DFT results

Calculations on W2AlC (P63/mmc) (-2.25% biaxial strain in the (10-10) plane) with HSE12s yield a calculated energy band gap of 0.00 eV.